ordered AlTe₀.₅Se₀.₃₇₅S₀.₁₂₅, free-standing 2D crystal by r²SCAN → hole mass (harmonic mean over directions) 0.238 m_e
orthorhombic GeS in Pnma, sheet, 4 layers by GGA-PBE (remark: doubtful) → hole mass (harmonic mean over directions) 2.086 m_e
ordered Sc₀.₆Al₀.₄N in C2/m, No. 12 by GGA-PBEsol → hole mass (harmonic mean over directions) 0.422 m_e
NiO₈Pt₃ in P-3m1, No. 164 by GGA-PBE → hole mass (harmonic mean over directions) 2.509 m_e
magnesium tantalate in Amm2, No. 38 by r²SCAN (remark: doubtful) → hole mass (harmonic mean over directions) 3.165 m_e
ordered SnS₀.₅Se₁.₅ in Cm, No. 8, free-standing 2D crystal, 3 layers by TPSS → hole mass (harmonic mean over directions) 0.380 m_e
Ge₂Hf₃N₈Si in C2/m, No. 12 by GGA-PBEsol (remark: doubtful) → hole mass (harmonic mean over directions) 0.675 m_e
Cu2AlInW4O16 in C2 by GGA-PBEsol → hole mass (harmonic mean over directions) 2.241 m_e, energy of mixing from CuInW2O8 and CuAlW2O8 in the C2/c structure 14.11 meV/atom